TlAg2TeBr8 (space group P2/m); r²SCAN+rVV10; occupation n_6s per Tl atom: 1.7; thallium 6s band centre (filled states only, Fermi level at zero): -4.65 eV; occupation n_6p per Tl atom: 1.1; occupation n_4d per Ag atom: 9.9; silver 4d band centre (filled states only, Fermi level at zero): -2.97 eV; occupation n_5s per Te atom: 2.0